First-principles data

TiVRu2 (space group #225) by PBEsol → theoretical density 9.19 g/cm^3, Fermi-level density of states 0.93 per eV per atom
CaIrF7 (space group #12) by PBE → formation energy -2.27 eV/atom
LiMnGe2O6 (space group #15) by r²SCAN → theoretical density 4.71 g/cm^3, energy above the lowest-energy combination of other phases 23 meV atom⁻¹, atomisation energy per atom 4.92 eV/atom
RbLuOF2 (space group #123) by HSE06 → calculated min. direct gap 4.76 eV
Y4MgO4Se3 (space group R-3m) by r²SCAN → theoretical density 5.29 g/cm^3, energy above the lowest-energy combination of other phases -1 meV atom⁻¹, atomisation energy per atom 6.19 eV/atom
LiY2Ir3 (space group #194) by r²SCAN → modulus of rigidity (G) 32.8 GPa, Young's modulus of elasticity 91.6 GPa
LuCuTe2 (space group #156) by r²SCAN → net spin moment 0.00 μ_B/atom
YbAuPb (space group #216) by PBE → net spin moment 0.00 μ_B/atom